Computed values

[optB88-vdW//r²SCAN+rVV10] OH-terminated amorphous Al2O3 (7.2 OH nm⁻²), reaction BuCCH → C6H9* + H* (by C-H scission; BuCCH = 1-hexyne), supercell area of 1.11 nm² (remark: r2SCAN+rVV10 missed its lab check on barriers; a lower path may exist; includes a surface proton's move; one patch of a glass that a learned potential made; the slab has a lower form): energy barrier with respect to the adsorbed state = 1.37 eV
[r²SCAN+rVV10] one Cl2 molecule on free-standing graphene with a ten-atom hole (two fused rings) whose 8 rim atoms each carry one H, in its physisorption well (remark: the molecule can also react with the sheet): Cl-Cl bond length in the molecule = 2.080 Å, largest atomic shift in the 2D host lattice = 0.82 Å, total spin magnetic moment = 0.00 μB
[transition-state theory on r²SCAN+rVV10] InGaZnO4 with an amorphous structure, one H2 molecule, bottleneck of one cell, d(center–nearest atom) = 1.51 Å in the unperturbed host, guest–host d_min = 1.86 Å for H···O (remark: not checked against measurements; a learned potential made the glass; bonds of the glass change; for the intact gas, which may also react with the glass; the gas reacts beyond the saddle; uncertain by an order of magnitude or more; a real film may be far more permeable): log10 of that cell's dilute-gas permeability in mol/(m s Pa) at 25 °C = -45.1, log10 of that cell's dilute-gas permeability in mol/(m s Pa) at 200 °C = -33.5, log10 of that cell's dilute-gas permeability in mol/(m s Pa) at 400 °C = -27.7
[transition-state theory on ωB97M-V//r²SCAN+rVV10] amorphous SiO2 with 4.1 OH per nm², reaction [CHO2]* + MoO2Cl2 → Cl* + [CHO2]MoO2Cl at a full inhibitor layer of HCOOH (bound by HCOOH + OH* → CHO2* + H2O; 4.1 per nm²), 1.45 nm² cell, gas at 10 Pa (remark: not checked against measurements; an unconfirmed saddle; one patch of a glass that a learned potential made; the slab has a lower form; with estimated vibrations): Arrhenius activation energy for reaction from the adsorbed state (400 °C) = 1.89 eV, log10(k/s⁻¹) from the adsorbed state at 400 °C = -1.8, log10 kr (reverse reaction, kr in s⁻¹) at 400 °C = 4.6, log10 of the reactive sticking coefficient at 400 °C = -11.8
[one-shot HSE06 on r²SCAN+rVV10 orbitals and geometries] free-standing (111) slab of polar orthorhombic (Pca21) HfO2 with 2 cation layers, 4 adsorbed H2O per face in a 45 Å² cell, negative face given 1 H⁺ taken from the positive face, polar direction c (remark: not checked against measurements; the lowest empty level may be a vacuum state; some molecules are loosely bound and turn easily; sensitive to the arrangement of H; the k-mesh can miss a band edge): electron affinity (positive polarization face) = 1.56 eV, E_vac − E_CBM at the negative polar face = 0.53 eV, theoretical bandgap (counting any surface states) = 5.4 eV
[optB88-vdW//r²SCAN+rVV10] bare Mo(110), bis(ethylbenzene)molybdenum adsorbed on a full inhibitor layer of bis(dimethylamino)dimethylsilane (bound by SiMe2(NMe2)2 → SiC6H17N2* + ½ H2; 2.0 per nm²), less one molecule per cell,, 1.54 nm² cell (remark: not checked against measurements; a structure isn't fully relaxed): molecular adsorption energy (negative if bound) = -2.16 eV
[HSE06] interstitial H in amorphous In-Ga-Zn oxide (In:Ga:Zn = 5:1:3), mean over 7 sites with 3 In around the hydroxyl's O, Fermi level at the conduction band minimum, against ½H2 (remark: a learned potential made the glass; not checked against measurements): formation energy of the defect in the +1 charge state = -0.88 eV
[harmonic transition-state theory on r²SCAN+rVV10//rev-vdW-DF2] H2O(a) → OH(a) + H(a) on Si-terminated t-MoSi2(112) predosed to a coverage of 12.1 O atoms/nm², A = 1.24 nm² (remark: the same calculation in rev-vdW-DF2 missed its lab check on clean surfaces' barriers; the layer has a lower arrangement that the search missed; the surface itself rearranges; may include a further rebuilding of the surface; any barrier to entering the layer is left out): base-10 logarithm of the reaction probability per incident gas molecule at 300 °C, if not blocked by the layer = 0.0
[B3LYP-D4/C-PCM] oxidative attack of Br2 on the Ga–As bond of the GaCl2(H2O)–AsH2 cluster model of GaAs in water, 3 extra explicit H2O, [etchant] = 1 M, multistep oxidation pathway (remark: this method missed its lab check; the metal has fewer neighbors than in many solids, so may react far more easily than its film; the metal may hold too few waters; ωB97M-V's barriers on metals are below measured ones): rise in G at 25 °C evaluated between the same two points as the ωB97M-V barrier = 101.7 kJ mol⁻¹
[ωB97X-D3(BJ)] gaseous LaO(OH), name: hydroxooxolanthanum: Hirshfeld partial charge on lanthanum = 1.00 e, Hirshfeld charge q of the O atom bonded only to the central La = -0.64 e, Hirshfeld charge of the hydroxo ligand = -0.37 e
[r²SCAN+rVV10//rev-vdW-DF2] decomposition of surface-bound Rh(CO) to Rh* and CO* on Al/Rh-terminated RhAl (110) (remark: this method puts whole depositions too far uphill): surface reaction energy ΔE, each adsorbate in its own cell = 0.16 eV
[r2SCAN] MoN (Pnma, no. 62), interstitial Cu diffusion, b < c < a: Q_Bader(Cu), lowest-energy state = 0.33 e, Cu magnetic moment in the lowest-energy configuration = 0.0 μB, relaxation volume in the lowest-energy state = 13.9 Å3, d_min(Cu-N) in the lowest-energy configuration = 1.83 Å, d_min(Cu-Mo) in the lowest-energy configuration = 2.36 Å